Computed values

compound; system; functional; remark; result
the aqueous reaction H3PO4 + Ti(OH)(OSiH3)3 → Ti(OH)(OSiH3)2(OP(O)(OH)2) + SiH3(OH); undissociated molecules at 1 mol/L in pure water, no explicit solvent; PBE0-D3(BJ)/SMD//B3LYP-D4; checked against only a few measurements; Gibbs energy of reaction at 25 °C 6.0 kJ/mol
gaseous Nb(OOH)Br4; -; ωB97X-D3(BJ); -; dipole moment 2.48 D